Task: estimate the r2SCAN meta-GGA result for substitutional S on the I site (S_{I}) in BiCa2I [R-3m, No. 166] (1/7 substitution).
Answer: a-axis length 4.612 Å, c lattice constant 22.49 Å, average distance from the dopant site to its 6 nearest neighbors 3.084 Å and volume change per atom -4.229 %

Task: estimate the r2SCAN meta-GGA result for a neutral B interstitial in Pd5In [R32] (24-atom cell).
Answer: average DOS within approximately ±0.4 eV of the Fermi level 0.564 states/eV per atom